Relaxed structures from a DFT study of interstitial Si in InAlP2 (P-4m2)

They can include metastable forms and reference structures, such as a clean host or a free molecule. Learned potentials proposed many of the starting structures, and made any amorphous part.

A periodic cell (Al12In12P24Si, charge +1, atomic moments summing to 0.3 μB), relaxed in r2SCAN with forces of up to 0.32 eV/Å left:
49
Lattice="-4.0164 -8.0328 -5.6938 4.0164 -8.0328 5.6938 -8.0328 4.0164 5.6938" pbc="T T T"
Al -5.996 -6.071 -2.819
P -2.013 -12.091 -1.562
P -5.995 -8.086 -1.555
P -2.059 -8.087 -1.611
P -1.996 -4.076 -1.566
P -6.008 -4.081 -1.526
In -4.005 -8.089 0.013
In -8.014 -4.063 0.021
In -3.993 -4.06 -0.002
In -11.972 -4.07 0.08
P -4.007 -10.096 1.547
P 0.023 -10.1 1.527
P -4.017 -6.073 1.534
P 0.002 -6.066 1.537
P 0.008 -14.081 1.557
P -8.023 -6.081 1.55
P -8.014 -2.051 1.556
P -3.986 -2.091 1.584
P 0 -2.091 1.558
Si 0.242 -8.093 2.66
Al -2.029 -10.158 2.841
Al -10.028 -6.093 2.827
Al -6.013 -6.096 2.823
Al -2.047 -6.012 2.844
Al -6.008 -2.058 2.837
Al -10.019 -2.045 2.826
Al -5.994 -10.094 2.858
Al -1.99 -2.068 2.876
P -5.98 -8.084 4.134
P -1.863 -8.085 4.088
P -5.955 -4.083 4.099
P -5.98 -0.056 4.131
P -6.007 -12.093 4.161
P 2.044 -8.086 4.164
P -2.003 -4.059 4.171
In -8.022 -4.069 5.47
In -8.009 -8.166 5.61
In -8.007 0.018 5.621
In -3.947 -8.095 5.668
In -4.009 -4.072 5.728
In 0.01 -4.073 5.698
In -3.98 -0.045 5.689
In 0.057 -8.073 5.849
P -3.946 -6.092 7.236
P -3.956 -2.05 7.233
P 0.029 -6.033 7.296
Al -5.909 -6.122 8.515
Al -5.925 -2.019 8.516
Al -1.98 -6.066 8.57

A periodic cell (Al12In12P24Si), relaxed in r2SCAN:
49
Lattice="-4.0164 -8.0328 -5.6938 4.0164 -8.0328 5.6938 -8.0328 4.0164 5.6938" pbc="T T T"
Al -5.983 -6.096 -2.955
Al -2.06 -10.065 -2.717
Al -2.054 -5.986 -2.718
P -5.822 -4.035 -1.78
P -2.039 -12.098 -1.487
P -6.049 -8.001 -1.526
P -2.026 -8.016 -1.462
P -2.068 -3.978 -1.451
In -8.113 -4.037 -0.988
In 0 -12.06 0.003
In -4.043 -7.995 0.037
In 0.003 -7.995 0.037
In -8.08 -7.865 0
In -11.778 -4.06 0.06
In -4.075 -3.995 0.101
In -0.043 -4.009 0.071
Si -8.97 -4.065 1.281
P 0.051 -14.066 1.531
P -4.024 -10.037 1.523
P 0.048 -10.031 1.514
P -4.033 -6.018 1.616
P -0.013 -6.024 1.613
P -4.043 -1.976 1.603
P -0.024 -2.021 1.631
P -8.011 -6.047 1.828
P -8.022 -2.061 1.805
Al -6.121 -9.977 2.652
Al -1.958 -10.006 2.743
Al 2.012 -10.054 2.88
Al -2.02 -6.041 2.896
Al 2.005 -6.049 2.894
Al -2.043 -2.01 2.9
Al -5.96 -6.048 2.997
Al -5.97 -1.989 2.99
P -6.327 -12.083 3.629
P -6.023 -8.137 4.142
P -2.003 -8.088 4.148
P 2.127 -8.061 4.175
P -6.01 -4.014 4.212
P -2.036 -4.028 4.18
P -6.078 0.074 4.185
In 0.069 -8.078 5.634
In -4.031 -8.257 5.679
In -0.03 -4.051 5.719
In -4.021 -4.04 5.757
P -4.111 -6.179 7.133
P -4.121 -1.912 7.142
P -0.006 -6.088 7.21
Al -2.101 -6.152 8.349

A periodic cell (Al12In12P24Si, charge -1, atomic moments summing to 0.4 μB), relaxed in r2SCAN with forces of up to 0.11 eV/Å left:
49
Lattice="-4.0164 -8.0328 -5.6938 4.0164 -8.0328 5.6938 -8.0328 4.0164 5.6938" pbc="T T T"
Al -6.004 -5.996 -2.879
P -1.948 -8.047 -1.797
P -5.893 -8.029 -1.61
P -2.003 -4.064 -1.533
P -6.057 -4.034 -1.516
P -2.023 -11.9 -1.446
In -3.83 -8.039 -0.051
In -0.003 -11.917 0.011
In -8.096 -4.022 -0.047
In -4.011 -3.991 -0.007
In 0.002 -0.046 0.055
In 0.578 -7.934 1.024
P -8.069 -6.077 1.417
P -0.012 -2.159 1.43
P -8.08 -1.977 1.426
P -0.028 -14.003 1.468
P -3.965 -6.041 1.494
P -3.948 -1.937 1.458
P -4.028 -9.996 1.573
P -0.023 -10.182 1.827
P -0.045 -5.723 2.044
Al -6.043 -6.106 2.634
Al -6.012 -1.949 2.638
Al -10.071 -6.083 2.704
Al -10.069 -1.963 2.745
Al -6.065 -10.007 2.831
Al -1.969 -2.026 2.804
Al -2.083 -10.046 2.942
Al 2.05 -10.071 2.96
Al -2.134 -5.912 3.024
Al 2.068 -5.873 3.017
P -6.018 -4.035 3.693
P -5.974 -0.018 4.043
P -6.075 -12.032 4.094
P -6.077 -7.981 4.096
P 2.053 -7.986 4.147
P -2.042 -7.997 4.175
P -2.24 -3.905 4.287
Si -7.963 -3.143 4.437
In 0.03 -7.954 5.648
In -7.986 -0.381 5.577
In -3.945 -0.032 5.559
In -4.076 -7.981 5.65
In -0.11 -3.96 5.688
In -4.42 -3.96 5.782
P -0.003 -5.977 7.233
P -4.055 -6.028 7.254
P -4.067 -1.91 7.265
Al -2.021 -6.006 8.505

A periodic cell (Al12In12P24Si, charge -2), relaxed in r2SCAN with forces of up to 0.13 eV/Å left:
49
Lattice="-4.0164 -8.0328 -5.6938 4.0164 -8.0328 5.6938 -8.0328 4.0164 5.6938" pbc="T T T"
Al -6.107 -5.969 -2.739
P -1.925 -12.198 -1.534
P -6.037 -8.035 -1.536
P -1.932 -8.034 -1.546
P -2.117 -3.969 -1.495
P -6.335 -3.995 -1.412
In -3.967 -8.023 -0.059
In -8.053 -7.97 -0.032
In -4.187 -4.053 -0.017
In 0.022 -7.978 0.062
In -8.612 -3.997 0.195
In -11.364 -3.976 0.968
P -3.974 -10.062 1.433
P -0.065 -10.132 1.418
P -0.018 -5.82 1.36
P -4 -6.06 1.55
P -7.986 -6.082 1.614
P -3.967 -2.047 1.552
P -7.962 -1.948 1.616
P -0.017 -13.833 1.876
P 0.031 -2.18 1.998
Al -6.038 -10.056 2.596
Al -2.018 -10.145 2.814
Al -1.921 -6.045 2.757
Al -5.991 -6.113 2.863
Al -5.974 -2.023 2.865
Al -9.954 -1.944 2.939
Al -9.918 -6.119 2.992
Al -2.051 -2.083 2.976
P -6.072 -12.156 3.557
P 2.009 -8.078 3.765
P -1.872 -8.093 4.039
P -5.978 -8.186 4.079
P -6.028 -4.073 4.12
P -5.988 0.018 4.075
P -2.045 -4.127 4.189
In -8.054 0.663 5.44
In -3.915 -8.167 5.55
In 0.207 -8.147 5.581
In 0.036 -4.08 5.635
In -7.97 -8.202 5.661
In -4.054 -4.114 5.694
P -4.058 -6.192 7.094
P 0.114 -6.143 7.104
P -4.059 -2.002 7.093
Al -1.96 -6.194 8.243
Al -6.086 -1.966 8.338
Al -6.087 -6.156 8.379
Si -4.015 -4.787 10.13

A periodic cell (Al12In12P24Si, charge -2), relaxed in r2SCAN:
49
Lattice="-4.0164 -8.0328 -5.6938 4.0164 -8.0328 5.6938 -8.0328 4.0164 5.6938" pbc="T T T"
Al -6.002 -6.074 -2.881
Al -1.923 -9.911 -2.704
P -2.006 -4.074 -1.825
P -5.905 -4.029 -1.618
P -1.939 -12.006 -1.544
P -6.334 -7.934 -1.38
P -2.025 -7.913 -1.442
In -3.968 -11.986 -0.056
In -7.959 -4.099 -0.127
In -3.846 -4.047 -0.054
In -4.161 -7.992 -0.026
In 0 -7.889 0.017
In 0.017 -12.084 0.071
P -0.034 -14.217 1.423
P -8.091 -2.089 1.397
P -3.998 -10.01 1.536
P 0.024 -9.974 1.48
P -3.966 -2.035 1.482
P -4.005 -6 1.577
P -7.995 -5.909 1.627
P -0.009 -6.111 1.78
P -0.036 -1.681 2.041
Al -6.064 -2.08 2.608
Al -10.092 -2.108 2.696
Al -5.999 -10.061 2.84
Al -1.955 -10.024 2.798
Al -6.009 -5.972 2.876
Al -2.043 -6.038 2.92
Al -2.123 -1.884 3.009
P -6.099 -0.018 3.634
P -5.967 -12.122 4.054
P 2.017 -8.064 4.138
P -6.053 -8.031 4.105
P -2.016 -3.979 4.148
P -6.058 -3.926 4.108
P -2.025 -8.063 4.163
Si -8.041 0.837 4.411
In -4.059 -8.057 5.648
In -4.046 -3.92 5.625
In -8.003 3.628 5.564
In 0.02 -8.024 5.668
In -4.563 0.057 5.906
In -7.311 0.147 6.679
P -4.052 -5.971 7.046
P 0.064 -5.975 7.141
P -3.985 -2.043 7.29
Al -2.02 -5.988 8.292
Al -5.961 -5.999 8.463
Al -5.967 -2.021 8.614

A periodic cell (Al12In12P24Si, charge +1, atomic moments summing to 0.3 μB), relaxed in r2SCAN with forces of up to 0.28 eV/Å left:
49
Lattice="-4.0164 -8.0328 -5.6938 4.0164 -8.0328 5.6938 -8.0328 4.0164 5.6938" pbc="T T T"
Si -4.252 -8.036 -3.014
Al -6.099 -5.961 -2.862
P -2.139 -8.018 -1.606
P -1.986 -12.061 -1.541
P -6.032 -8.01 -1.521
P -6.015 -3.995 -1.543
P -1.993 -3.982 -1.541
In -4 -12.017 -0.008
In -0.035 -8.014 -0.024
In -8.007 -3.991 0.032
In -4.003 -4.011 -0.005
In -8.065 -8.01 0.113
In -4.021 -8.001 0.171
P 0.014 -14.035 1.547
P -4.034 -1.996 1.531
P 0.043 -2.011 1.548
P -3.99 -10.056 1.592
P 0.011 -10.011 1.558
P -7.98 -5.98 1.596
P -3.987 -5.959 1.604
P 0.014 -6.019 1.562
P -7.997 -1.984 1.566
Al -2.077 -2.031 2.827
Al -9.983 -1.934 2.849
Al -5.997 -10.024 2.862
Al -1.979 -10.02 2.873
Al -9.967 -6.076 2.861
Al -5.983 -5.986 2.894
Al -1.974 -6 2.875
Al -6 -2.011 2.867
P -5.956 -12.047 4.119
P -5.978 -8.016 4.141
P -1.985 -8.011 4.145
P 1.974 -8.03 4.108
P -5.974 0.01 4.14
P -6.009 -3.993 4.176
P -1.995 -3.995 4.151
In -7.992 -0.08 5.648
In -3.978 -8.014 5.706
In 0.011 -8.02 5.703
In -7.988 -7.927 5.651
In -4.005 -4.001 5.711
P -0.019 -6.001 7.221
P -4.001 -6.011 7.252
P -3.994 -2.012 7.28
Al -6.01 -6.02 8.525
Al -1.996 -6.022 8.534
Al -6.01 -1.997 8.537
In -4.011 -4.004 11.202

A periodic cell (Al24In24P48Si, charge +2), relaxed in r2SCAN:
97
Lattice="0 8.0328 11.3876 8.0328 -12.0491 0 8.0328 12.0491 0" pbc="T T T"
In 8.035 -4.016 0.004
In 4.028 -0.002 0.009
In 8.037 -0.004 0.006
In 12.043 -0.003 0.011
In 8.034 4.015 0.007
P 4.05 -2.019 1.538
P 8.038 -2.012 1.55
P 12.019 -2.018 1.541
P 4.049 2.021 1.529
P 8.034 2.005 1.547
P 12.019 2.017 1.535
P 4.015 6.022 1.547
P 12.049 6.022 1.55
P 8.034 -10.081 1.562
P 8.032 -6.032 1.557
P 8.032 6.031 1.556
P 8.034 10.082 1.564
Al 6.018 -6.007 2.841
Al 10.045 -6.006 2.841
Al 6.04 2.014 2.848
Al 2.103 2.108 2.845
Al 6.017 6.005 2.84
Al 10.044 6.007 2.841
Al 10.134 9.947 2.849
Si 8.032 12.051 2.842
Al 6.043 -2.017 2.85
Al 10.025 -2.012 2.856
Al 10.024 2.013 2.851
Al 13.964 2.102 2.853
Al 5.933 9.946 2.855
P 6.032 -4.014 4.143
P 10.038 -4.013 4.144
P 1.97 0.007 4.135
P 6.02 -0.001 4.126
P 10.05 0.002 4.134
P 14.095 0 4.144
P 6.037 4.01 4.139
P 10.031 4.011 4.14
P 2.018 4.053 4.159
P 14.052 4.053 4.159
P 6.021 7.993 4.16
P 10.049 7.998 4.159
In 8.034 -8.018 5.691
In 8.034 -4.019 5.693
In 4.081 0.009 5.747
In 8.033 0.005 5.689
In 4.042 4.025 5.69
In 8.034 4.019 5.701
In 12.028 4.031 5.689
In 4.002 8.015 5.696
In 8.035 8.015 5.696
In 12.067 8.018 5.696
In 11.989 0.007 5.761
In 8.032 12.054 5.914
P 8.034 -6.022 7.244
P 8.03 -2.008 7.231
P 4.011 2.027 7.25
P 8.033 2.007 7.239
P 4.032 6.016 7.243
P 12.038 6.021 7.244
P 4.033 10.022 7.239
P 12.032 10.028 7.235
P 12.056 2.04 7.253
P 8.034 6.022 7.25
P 8.032 9.981 7.297
P 8.033 14.122 7.303
Al 6.017 -1.997 8.511
Al 10.044 -1.994 8.504
Al 6.032 2.011 8.539
Al 10.036 2.018 8.533
Al 2.021 6.012 8.509
Al 6.03 6.022 8.547
Al 10.036 6.024 8.547
Al 14.047 6.012 8.513
Al 6.011 10.03 8.573
Al 10.052 10.033 8.572
Al 6.007 14.067 8.569
Al 10.057 14.066 8.569
P 6.011 -0.007 9.825
P 10.062 -0.004 9.811
P 2.041 4.032 9.835
P 6.037 4.011 9.834
P 10.034 4.014 9.834
P 14.033 4.031 9.838
P 2.075 8.038 9.778
P 10.046 8.026 9.849
P 14.001 8.032 9.788
P 6.033 12.051 9.836
P 10.038 12.052 9.838
P 6.027 8.023 9.851
In 8.042 -4.017 11.171
In 8.042 0.068 11.32
In 8.038 16.002 11.324
In 4.041 4.001 11.385
In 12.03 4.004 11.385
In 4.025 12.067 11.373
In 12.045 12.064 11.38

A periodic cell (Al24In24P48Si, charge +4), relaxed in r2SCAN with forces of up to 0.13 eV/Å left:
97
Lattice="0 8.0328 11.3876 8.0328 -12.0491 0 8.0328 12.0491 0" pbc="T T T"
In 4.027 -4.012 0.02
In 8.028 4.022 0.026
In 12.064 4.021 0.021
In 8.034 8.039 0.022
P 8.111 -10.033 1.531
P 8.043 -2.026 1.518
P 12.048 -2.026 1.517
P 3.946 2.018 1.533
P 8.017 2 1.539
P 12.075 2.004 1.539
P 12.044 6.034 1.548
P 8.037 -6.04 1.553
P 4.024 -1.985 1.56
P 4.022 6.007 1.551
P 8.048 6.036 1.55
P 8.036 10.067 1.562
Si 2.01 2.011 2.726
Al 6.013 -5.997 2.823
Al 10.045 -5.933 2.784
Al 6.053 -2.033 2.817
Al 10.045 -2.022 2.816
Al 6.014 2.008 2.832
Al 10.045 2.007 2.832
Al 14.074 2.008 2.832
Al 10.045 6.035 2.848
Al 6.042 6.051 2.824
Al 6.002 10.015 2.816
Al 10.047 9.957 2.793
P 6.028 -4.014 4.129
P 6.099 -0.005 4.085
P 10.047 -0.01 4.107
P 13.994 -0.006 4.085
P 2.016 0.176 4.15
P 6.098 4.021 4.086
P 10.047 4.017 4.12
P 13.996 4.021 4.085
P 6.034 8.034 4.13
P 10.046 -4.019 4.151
P 2.014 3.839 4.154
P 10.046 8.042 4.162
In 8.025 -3.989 5.673
In 4.216 -0.132 5.685
In 8.081 -0.004 5.686
In 12.012 -0.004 5.686
Al 2.015 2.009 5.749
In 8.076 4.033 5.694
In 12.018 4.034 5.693
In 4.216 4.147 5.683
In 15.877 4.146 5.683
In 8.026 8.004 5.686
In 12.068 8.001 5.685
In 4.035 8.059 5.672
In 7.847 11.916 5.678
P 8.036 -2.005 7.226
P 3.939 2.01 7.193
P 8.035 2.013 7.213
P 12.055 2.014 7.213
P 8.037 6.025 7.246
P 12.054 6.023 7.248
P 4.022 10.043 7.225
P 8.12 14.054 7.189
P 8.036 -5.984 7.252
P 4.021 6.065 7.251
P 8.039 10.002 7.257
P 12.051 9.998 7.256
Al 6.049 -2.018 8.537
Al 10.044 -2.013 8.504
Al 10.044 2.019 8.524
Al 2.011 6.014 8.531
Al 6.044 6.035 8.549
Al 10.044 6.034 8.539
Al 14.046 6.035 8.549
Al 6.005 10.033 8.538
Al 10.044 10.042 8.55
Al 6.093 2.009 8.571
Al 5.962 14.058 8.572
Al 10.043 14.056 8.711
P 6.016 -0.005 9.824
P 10.048 -0.003 9.789
P 6.011 4.016 9.827
P 10.047 4.013 9.815
P 14.083 4.014 9.827
P 2.016 8.029 9.796
P 6.026 8.04 9.845
P 10.046 8.039 9.829
P 14.065 8.04 9.845
P 6.047 12.045 9.825
P 2.014 4.046 9.866
P 10.044 12.024 9.872
In 8.064 0.039 11.337
In 0.033 8.008 11.348
In 3.999 12.085 11.337
In 8.048 4.005 11.363
In 12.045 4.004 11.363
In 3.994 8.01 11.353
In 8.045 8.028 11.38
In 12.047 8.03 11.38

A periodic cell (Al24In24P48Si), relaxed in r2SCAN:
97
Lattice="0 8.0328 11.3876 8.0328 -12.0491 0 8.0328 12.0491 0" pbc="T T T"
In 8.039 -8.148 0.002
In 8.018 -4.058 0.015
In 12.017 -0.025 0.019
In 3.603 -0.011 0.169
Si 0.873 0.02 1.174
P 8.028 -6.102 1.535
P 8.027 -2.021 1.529
P 8.031 1.994 1.484
P 12.044 1.992 1.532
P 4.008 6.014 1.532
P 12.035 6.001 1.533
P 8.034 6.086 1.509
P 4.003 -2.073 1.591
P 12.042 -2.026 1.556
P 4.015 2.053 1.585
P 8.028 -10.028 1.775
P 8.029 10.05 1.761
Al 6.009 -6.052 2.827
Al 10.039 -6.032 2.84
Al 6.027 -2.028 2.83
Al 10.021 -2.009 2.837
Al 6.05 1.998 2.803
Al 10.011 1.984 2.798
Al 6.026 6.025 2.814
Al 10.025 6.001 2.832
Al 13.992 2.009 2.903
Al 5.965 10.031 2.919
Al 2.055 2.058 2.953
Al 10.081 9.976 2.962
P 6.024 -4.043 4.119
P 10.034 -4.022 4.125
P 6.01 -0.003 4.106
P 10.037 0.005 4.119
P 6.076 4.001 4.084
P 9.989 3.978 4.098
P 6.011 8.002 4.146
P 2.004 0 4.183
P 14.066 0.006 4.156
P 14.008 4.016 4.153
P 2.043 4.063 4.199
P 10.04 7.952 4.194
In 8.014 0.02 5.646
In 4.102 3.967 5.649
In 8.026 -4.04 5.666
In 4.018 0.038 5.681
In 12.056 0.05 5.658
In 8.023 4.017 5.707
In 11.973 3.969 5.653
In 16.042 3.979 5.657
In 4.004 8.001 5.691
In 8.012 7.997 5.71
In 12.063 7.99 5.688
In 8.034 12.025 5.733
P 4.071 10.08 7.136
P 8.002 -6.065 7.196
P 8.002 -1.999 7.18
P 8.025 1.995 7.241
P 4.09 5.945 7.169
P 11.96 5.958 7.184
P 11.976 10.055 7.159
P 8.023 14.054 7.249
P 4.029 2.007 7.263
P 12.03 2.009 7.257
P 7.997 6.007 7.277
P 7.998 10.003 7.258
Al 10.089 -1.94 8.346
Al 5.94 -1.965 8.4
Al 2.06 5.904 8.35
Al 13.97 5.924 8.403
Al 10.012 10.02 8.528
Al 6.017 14.052 8.544
Al 10.033 14.05 8.541
Al 6.031 1.985 8.557
Al 10.021 1.988 8.551
Al 10.003 6.007 8.552
Al 5.997 6.052 8.595
Al 5.989 9.986 8.565
P 2.279 8.004 9.336
P 13.757 7.999 9.532
P 6.027 -0.055 9.827
P 10.035 -0.051 9.815
P 2.005 4.027 9.822
P 6.021 3.998 9.837
P 10.023 3.994 9.846
P 14.051 4.026 9.832
P 10.013 8.019 9.84
P 6.016 12.035 9.816
P 10.034 12.034 9.821
P 5.828 8.028 9.916
In 8.018 -4.024 10.294
In 7.931 8.01 11.322
In 4.016 4.001 11.381
In 12.038 4.009 11.379
In 4.017 12.038 11.37
In 12.043 12.031 11.367
In 8.02 12.077 11.369
In 8.034 16.179 11.384

A periodic cell (Al24In24P48Si, charge -2), relaxed in r2SCAN:
97
Lattice="0 8.0328 11.3876 8.0328 -12.0491 0 8.0328 12.0491 0" pbc="T T T"
In 4.01 -3.906 0.022
In 8.03 0.001 0.002
In 12.042 0.018 0.025
In 7.462 4.031 0.203
In 4.713 4.021 1.028
P 4.015 -1.813 1.438
P 8.064 -10.027 1.545
P 8.036 -6.031 1.513
P 8.011 -2.017 1.541
P 12.058 2.05 1.534
P 12.061 6.053 1.486
P 8.041 10.058 1.545
P 12.046 -2.003 1.554
P 8.058 1.955 1.595
P 8.078 6.106 1.577
P 3.97 6.271 1.782
P 4.008 1.774 2
Al 6.011 -6.021 2.792
Al 5.962 -1.994 2.804
Al 10.018 -2.001 2.84
Al 10.059 2.003 2.838
Al 14.067 2.037 2.818
Al 10.082 6.069 2.807
Al 6.036 10.061 2.848
Al 10.096 10.08 2.802
Al 9.971 -5.982 2.89
Al 6.076 6.094 2.882
Al 6.109 1.93 2.99
Al 1.942 1.973 2.986
P 5.983 -4.019 4.092
P 10.046 0 4.144
P 14.065 0.031 4.124
P 10.026 4.048 4.09
P 14.068 4.044 4.109
P 10.106 8.061 4.103
P 9.953 -3.992 4.155
P 6.076 -0.085 4.237
P 2.007 4.048 4.16
P 6.046 4.04 4.159
P 6.083 8.08 4.176
P 9.979 12.003 4.221
In 12.03 4.076 5.618
In 3.991 7.989 5.592
In 8.037 -7.991 5.675
In 7.952 -4.006 5.684
In 4.008 -0.012 5.7
In 8.074 -0.042 5.744
In 12.059 -0.019 5.675
In 4.033 3.998 5.709
In 8.044 4.047 5.688
In 8.118 8.026 5.655
In 12.054 8.075 5.713
In 7.986 12.013 5.753
P 12.012 2.067 7.136
P 3.978 9.965 7.131
P 8.006 -6.01 7.243
P 7.998 2.031 7.212
P 4.014 6.032 7.222
P 8.053 6.038 7.242
P 12.052 6.039 7.233
P 8.081 9.975 7.215
P 8.05 14.098 7.193
P 7.986 -2.05 7.25
P 3.987 1.985 7.267
P 12.023 10.061 7.295
Al 10.022 2.084 8.443
Al 6.018 9.937 8.361
Al 6.003 14.138 8.373
Al 10.03 -2.064 8.462
Al 6.005 1.995 8.544
Al 1.999 6.008 8.521
Al 6.026 6.017 8.526
Al 10.049 6.056 8.543
Al 6.003 -1.995 8.561
Al 14.045 6.032 8.555
Al 10.008 10.099 8.6
Al 10.002 14.007 8.582
P 5.972 12.032 9.345
P 10.022 0.021 9.589
P 2.019 4.011 9.819
P 6.012 4.013 9.823
P 10.046 4.035 9.819
P 14.055 4.004 9.821
P 1.962 8.008 9.793
P 6.062 8.022 9.788
P 6.026 0.001 9.867
P 14.043 8.04 9.851
P 10.047 8.053 9.85
P 9.796 12.055 9.94
Si 4.008 11.252 10.189
In 4.011 8.517 11.196
In 8.137 -0.004 11.35
In 11.934 12.078 11.322
In 8.035 -4.009 11.384
In 8.027 4.024 11.366
In 12.05 4.013 11.373
In 8.05 16.085 11.374

A periodic cell (Al24In24P48Si, charge -1, atomic moments summing to 0.4 μB), relaxed in r2SCAN:
97
Lattice="0 8.0328 11.3876 8.0328 -12.0491 0 8.0328 12.0491 0" pbc="T T T"
In 8.02 -4.045 0.024
In 12.033 -0.007 0.005
In 3.5 0.001 0.218
Si 0.809 -0.004 1.126
P 8.03 -6.098 1.535
P 8.03 -1.998 1.527
P 8.031 2.024 1.466
P 12.037 2.007 1.53
P 4.01 6.032 1.539
P 12.034 6.014 1.534
P 8.035 6.191 1.468
P 4.007 -2.066 1.609
P 12.055 -2.007 1.558
P 4.016 2.072 1.586
P 8.024 -10.044 1.742
P 8.047 10.068 1.914
Al 6.012 -6.032 2.828
Al 10.039 -6.02 2.844
Al 6.035 -2.013 2.836
Al 10.028 -1.994 2.831
Al 6.056 2.018 2.794
Al 10.003 2.005 2.792
Al 10.006 6.029 2.813
Al 6.05 6.053 2.797
Al 13.996 2.018 2.889
Al 2.045 2.058 2.936
Al 5.952 10.046 2.969
Al 10.112 9.986 3.022
P 6.03 -4.027 4.129
P 10.038 -4.004 4.125
P 6.019 0.018 4.101
P 10.032 0.022 4.111
P 6.08 4.024 4.07
P 9.983 4.003 4.088
P 14.023 4.025 4.138
P 2.025 0.026 4.199
P 14.057 0.036 4.174
P 2.04 4.063 4.186
P 10.062 7.949 4.218
P 5.999 8.005 4.169
In 8.017 0.031 5.647
In 4.103 3.981 5.631
In 11.981 3.987 5.633
In 8.034 -4.036 5.677
In 4.035 0.058 5.69
In 12.042 0.069 5.66
In 8.02 4.036 5.701
In 16.048 3.996 5.654
In 3.995 8.013 5.713
In 8.017 8.017 5.711
In 12.079 8.002 5.717
In 8.04 12.045 5.732
P 4.056 10.103 7.146
P 8 -6.061 7.204
P 8.003 -1.983 7.178
P 8.028 2.014 7.236
P 12.023 2.031 7.248
P 4.088 5.947 7.165
P 11.964 5.956 7.189
P 11.995 10.079 7.172
P 4.039 2.029 7.26
P 7.995 6.023 7.278
P 7.999 10.022 7.262
P 8.022 14.071 7.253
Al 5.962 -1.951 8.428
Al 10.07 -1.931 8.371
Al 2.067 5.93 8.374
Al 13.963 5.961 8.436
Al 10.004 6.021 8.55
Al 10.019 10.033 8.528
Al 6.006 14.059 8.543
Al 10.043 14.06 8.539
Al 6.035 2.015 8.557
Al 10.023 2.009 8.551
Al 5.991 6.076 8.597
Al 5.983 9.989 8.571
P 2.294 8.036 9.339
P 13.771 8.045 9.547
P 6.032 -0.021 9.826
P 10.038 -0.025 9.816
P 2.026 4.024 9.81
P 6.027 4.022 9.844
P 14.029 4.024 9.818
P 10.012 8.031 9.838
P 6.016 12.045 9.817
P 10.031 12.047 9.823
P 10.023 4.011 9.85
P 5.802 8.038 9.927
In 8.03 -4.532 10.258
In 7.919 8.033 11.305
In 8.031 16.391 11.326
In 8.043 -0.122 11.38
In 4.015 4.015 11.384
In 12.043 4.02 11.383
In 12.044 12.048 11.363
In 4.018 12.057 11.372
In 8.018 12.143 11.381

A periodic cell (Al24In24P48Si, charge +1, atomic moments summing to 0.5 μB), relaxed in r2SCAN:
97
Lattice="0 8.0328 11.3876 8.0328 -12.0491 0 8.0328 12.0491 0" pbc="T T T"
In 4.034 -4.023 0.008
In 8.033 -4.036 0.022
In 12.043 -4.005 0.011
In 4.03 4.037 0.007
In 12.048 4.02 0.005
In 8.035 4.056 0.001
In 3.903 0.005 0.098
In 11.981 0.003 0.061
P 8.035 -2.009 1.549
Si 1.142 0.03 1.48
P 8.037 2.022 1.523
P 8.04 6.093 1.536
P 8.034 -6.075 1.552
P 4.029 -2.044 1.588
P 12.038 -2.009 1.574
P 12.041 2.021 1.567
P 4.033 2.057 1.585
P 4.015 6.04 1.556
P 12.047 6.021 1.554
P 8.021 -10.052 1.69
P 8.014 10.094 1.669
Al 6.02 -6.03 2.847
Al 6.054 2.027 2.841
Al 10.017 2.012 2.844
Al 6.03 6.047 2.837
Al 10.038 6.017 2.847
Al 10.043 -6.002 2.853
Al 6.043 -2.012 2.858
Al 10.024 -1.994 2.863
Al 14.005 2.013 2.915
Al 10.1 9.971 2.949
Al 5.97 10.061 2.917
Al 2.074 2.118 2.956
P 6.031 -4.023 4.143
P 10.04 -4.003 4.147
P 6.021 0.013 4.13
P 10.037 0.016 4.146
P 6.063 4.032 4.123
P 10.013 4.011 4.135
P 1.988 0.02 4.175
P 14.06 0.016 4.18
P 14.044 4.029 4.162
P 2.033 4.094 4.218
P 6.028 8.034 4.152
P 10.04 7.977 4.199
In 8.033 -4.018 5.688
In 4.031 0.04 5.695
In 8.022 0.024 5.681
In 12.043 0.042 5.694
In 4.086 4.01 5.691
In 8.032 4.031 5.718
In 12.015 4 5.677
In 16.049 4.014 5.702
In 4.018 8.032 5.692
In 8.017 8.027 5.726
In 12.069 8.019 5.705
In 8.027 12.055 5.747
P 8.016 -6.025 7.238
P 8.014 -1.996 7.219
P 4.075 6.007 7.211
P 11.993 5.995 7.215
P 4.052 10.069 7.194
P 12.003 10.065 7.198
P 4.031 2.021 7.262
P 8.034 2.011 7.253
P 12.043 2.026 7.264
P 8.02 6.028 7.277
P 8.018 10.034 7.268
P 8.032 14.076 7.268
Al 10.072 -1.942 8.424
Al 2.053 5.963 8.423
Al 5.971 -1.952 8.455
Al 13.996 5.965 8.457
Al 10.026 10.049 8.548
Al 10.046 14.064 8.55
Al 6.036 2.006 8.559
Al 10.035 2.015 8.554
Al 6.022 6.042 8.583
Al 10.021 6.024 8.564
Al 6.01 10.039 8.563
Al 6.021 14.07 8.556
P 2.191 8.034 9.558
P 13.806 8.027 9.656
P 6.028 -0.02 9.845
P 10.06 -0.015 9.829
P 2.035 4.039 9.827
P 6.033 4.012 9.849
P 14.054 4.04 9.849
P 10.02 8.041 9.845
P 6.026 12.061 9.84
P 10.046 12.057 9.84
P 10.037 4.014 9.855
P 5.944 8.047 9.876
In 7.978 -4.047 10.631
In 8.057 -0.047 11.369
In 7.987 8.034 11.374
In 8.059 16.132 11.359
